{"formula": "the gas-phase dissociative electron attachment e⁻ + HfCp2Cl → HfCpCl⁻ + Cp", "xc": "PBE0-D3(BJ)//ωB97X-D3(BJ)", "remark": "not checked against measurements", "thermochemical threshold E_th(0 K) [eV]": 3.92}
{"formula": "monoclinic zirconium oxide", "sg": "P2₁/c", "case": "defect pair of an interstitial hydrogen atom and silicon at the zirconium position, charge +1, atom: O with 1 H at 0.99 Å, 3 Zr at 2.19 to 2.32 Å and 1 O at 2.68 Å, 1.0 Å from the defect", "xc": "r2SCAN ΔSCF", "remark": "such values missed their lab check", "O 1s XPS chemical shift vs. the equivalent site in the defect-free crystal [eV]": 1.44, "O 1s XPS chemical shift vs. the mean of all oxygen sites in the defect-free crystal [eV]": 1.67, "initial-state O 1s binding-energy shift with respect to the corresponding site in the pristine crystal [eV]": 0.78, "final-state relaxation contribution to the O 1s BE shift from the perfect-lattice value at the same site [eV]": 0.66}
{"formula": "gaseous phenol⁺", "case": "doublet, cation of: phenol", "xc": "ωB97X-D3(BJ)", "zero-point energy [eV]": 2.874}
{"formula": "reaction Ni(NO)* → Ni* + NO* on Al/Ni-terminated NiAl(110)", "xc": "rev-vdW-DF2", "remark": "an earlier saddle may be higher", "d(Ni–O) at the transition state for the bond being cleaved [Å]": 2.81, "ν_imag of the transition state (magnitude, slab frozen) [cm-1]": 38, "Bader charge on the adsorbate in the transition state (net) [e]": -1.58, "ZPE difference between transition state and initial state [eV]": -0.03}